Computed values

1. Al2Si3C4O (P21), partner: Ag(111): r²SCAN+rVV10 W_ad on Ag(111) (r²SCAN+rVV10) 1.27 J/m^2, wetting ratio with the silver (111) surface calculated using r2SCAN with the rVV10 van der Waals correction 0.54, interfacial energy γ with the silver (111) surface calculated using r2SCAN+rVV10 2.00 J/m^2